Simulation summary

Formula & Functional & Minimum atom–atom distance between film and substrate [angstrom] & Interfacial dipole energy [eV] \\
\hline
tetragonal Zr$_9$S$_2$(001) on top of tetragonal RbN$_3$(001) & r²SCAN+rVV10 & 2.00 & 0.444 \\